Calculations on AlGaB₂As₃P in Pm with DFT-HSE06 yield a mean nearest-neighbour (NN) separation for phosphorus of 1.976 angstrom and a mean nearest-neighbour (NN) separation for arsenic of 2.147 angstrom.